| Compound | Symmetry | System | Theory | Remark | Result |
|---|---|---|---|---|---|
| CuFeBi | P4/nmm | +0.8% uniaxial strain along [001] | HISS | - | density of states within about 0.2 eV of the Fermi level 0.214 states/eV per atom; spin polarisation near the Fermi level 19.44 %; largest spin moment on one atom 3.051 μB |
| CrFeIr2 | Pmmm | +2% biaxial strain in the (001) plane | TM | doubtful | net moment 0.5 μB per atom |